## LiCd2Al5Te10 in P1, #1
r2SCAN+rVV10 results
net moment: 0.00 μB/atom

## Y2CI2 in R-3m, #166
HSE06+D3 results
net moment: 0.00 μB/atom

## Mg2Sc2Zr6C3N7 in Cmmm, #65
LDA results
net moment: 0.00 μB/atom

## L12 LaSn3 in Pm-3m
r2SCAN results
net moment: 0.00 μB/atom